First-principles data

ordered Hg0.25Zn0.75Se0.5Te0.5 (P3m1, #156), uniaxial strain ε = +3% along [11-20]; BLYP; strain-induced change in total energy: 3.286 meV atom⁻¹; uniaxial stress σ (positive in tension): 1.215 GPa
AlCuTa2 (I4/mmm, #139); SevenNet-l3i5 (machine-learned potential); lowest optical-branch frequency at the BZ center (negative for an imaginary mode): 105.6 1/cm
SrN6 (Fddd), at 5 GPa; hybrid DFT (HSE06); maximum first-shell bond length around strontium: 2.660 Å; ΔV/V_0: -10.39 %
Mg2GeO4 (P-3m1, #164); DFT (LDA); effective mass of electrons: 0.37 m_e
Ca2HfZrP4 (P2/m), on the lattice of Sr2HfZrP4; PBEsol+SOC; density of states within about 0.2 eV of the Fermi energy: 0.149 states/eV per atom
Sn3Ge11 (R3m); SOGGA; density of states within about 0.4 eV of the Fermi energy: 0.084 states/eV per atom
GeO2 (Ama2, #40); DD-RSH-CAM; computed E_g: 8.77 eV; vs experiment: GeO2 (rutile, P42/mnm): band gap = 4.6 eV
ScYCO (P6_3mc, #186); WC; volume per atom: 15.1 Å³/atom